Task: estimate the r2SCAN result for Sc3Co2ZnC3 in Cccm, no. 66.
Answer: formation energy -0.32 eV per atom

Task: estimate the r2SCAN+rVV10 result for changchengite (BiIrS).
Answer: formation energy -0.36 eV per atom